Simulation summary

formula; space group; case; theory; remark; result
YAuCuSi2; -; (100) thin film, thickness ≈ 10 Å, Ag substituted for the outermost Au; hybrid DFT (HSE06); -; density of states within about 0.2 eV of the Fermi level 0.257 states/eV per atom
MgZrPdZn; F-43m; -; r2SCAN+SOC; -; "density of states within about 0.2 eV of the Fermi level 0.479 states/eV per atom; mean Fermi velocity 4.195 10⁵ m/s"
hexagonal La3Rh2PtSn3(10-10) surface; P-62m; 12.9 Å slab; DFT (PBEsol); -; density of states within about 0.2 eV of the Fermi level 0.607 states/eV per atom
tetragonal Ta2NbO6(001) surface; P4_2/mnm; 13.0 Å slab; DFT-LDA; -; density of states within about 0.2 eV of the Fermi level 0.501 states/eV per atom
TaBSe; R-3m; sheet, 2 layers; HSE06+D3(BJ); -; density of states within about 0.2 eV of the Fermi level 0.156 states/eV per atom
tetragonal V5GaAl2(100) surface; I4/mmm; 7.3 Å slab; r2SCAN+SOC; -; density of states within about 0.2 eV of the Fermi level 0.816 states/eV per atom
MgGa2Al2; I4/mmm; (100) surface, 6.2 Å film; hybrid DFT (HSE06); -; density of states within about 0.2 eV of the Fermi level 0.314 states/eV per atom
TiCoAl4; Amm2; (010) surface, 5.9 Å film; DFT (r2SCAN); -; density of states within about 0.2 eV of the Fermi level 0.754 states/eV per atom
tetragonal Y2HfP3(110) surface; I4/mmm; 13.6 Å slab; HSE03; -; density of states within about 0.2 eV of the Fermi level 0.241 states/eV per atom
rhombohedral V2Ru3Ge2(11-20) surface; R3m; 6.2 Å slab; r2SCAN+SOC; -; density of states within about 0.2 eV of the Fermi level 0.686 states/eV per atom
tetragonal ordered W0.5Mo0.5Al(110) surface; P4mm; 6.8 Å slab; DFT-LDA; -; density of states within about 0.2 eV of the Fermi level 0.715 states/eV per atom
Ni8P; I4/mmm; (100) surface, 10.9 Å film; hybrid DFT (HSE06); doubtful: the cells may be in different spin or electronic states, so their differences needn't come from the stated change; "density of states within about 0.2 eV of the Fermi level 0.237 states/eV per atom; spin polarisation near the Fermi level 12.86 %; largest spin moment on one atom 1.213 μB"
monoclinic ScZrCoSi2(001) surface; C2/m; 8.2 Å slab; DFT (r2SCAN); -; density of states within about 0.2 eV of the Fermi level 0.922 states/eV per atom
cubic LaScGa2(110) surface; Fm-3m; 12.5 Å slab; HISS; -; density of states within about 0.2 eV of the Fermi level 0.448 states/eV per atom
CoNiInSb; P21; (100) surface, 19.4 Å film; hybrid DFT (HSE06); -; density of states within about 0.2 eV of the Fermi level 0.357 states/eV per atom
orthorhombic Sc3Ir2Co(010) surface; Cmmm; 6.7 Å slab; r2SCAN+rVV10; -; "density of states within about 0.2 eV of the Fermi level 0.696 states/eV per atom; spin polarisation near the Fermi level -25.46 %; largest spin moment on one atom 1.564 μB"
trigonal Cu2Al3(11-20) surface; P-3m1; 4.1 Å slab; DFT (r2SCAN); -; density of states within about 0.2 eV of the Fermi level 0.308 states/eV per atom
hexagonal Mg4IrPtAl2(11-20) surface; P-6m2; 6.5 Å slab; SG4; doubtful; density of states within about 0.2 eV of the Fermi level 0.523 states/eV per atom
orthorhombic Mn3Ga2Al; Cmmm; -; DFT-LDA; -; "density of states within about 0.2 eV of the Fermi level 0.543 states/eV per atom; spin polarisation near the Fermi level -32.21 %; largest spin moment on one atom 2.555 μB"
rhombohedral ordered InP0.25Sb0.75; R3m; -; DFT (r2SCAN); -; density of states within about 0.2 eV of the Fermi level 0.037 states/eV per atom
orthorhombic YNiGe2(001) surface; Cmcm; 8.3 Å slab; DFT-LDA; -; density of states within about 0.2 eV of the Fermi level 0.489 states/eV per atom
Li2CuSn2; -; (001) thin film, roughly 10 angstroms thick; DFT-LDA; -; density of states within about 0.2 eV of the Fermi level 0.514 states/eV per atom
orthorhombic BaCoSi2(100) surface; Pmmn; 5.8 Å slab; DFT (PBEsol); -; density of states within about 0.2 eV of the Fermi level 0.779 states/eV per atom
orthorhombic BaBi5(100) surface; Immm; 10.1 Å slab; SCAN+rVV10; doubtful; density of states within about 0.2 eV of the Fermi level 0.487 states/eV per atom